Computed values

At the DFT-r2SCAN level, a Zn atom (bonded to 4 O; 2.69 Å from the defect) at interstitial H (charge +1; as a hydroxyl; nearest metals Ga at 2.4 Å, Zn at 2.7 Å, Zn at 2.9 Å, Zn at 2.9 Å and Ga at 3.1 Å) in InGaZnO4 in a low-density amorphous state at 5.24 g/cm³ (remark: such values missed their lab check; a learned potential made the glass) shows a ⁶⁷Zn quadrupole coupling constant (C_Q) of 30.3 MHz and an electric-field-gradient (EFG) asymmetry η of 0.63.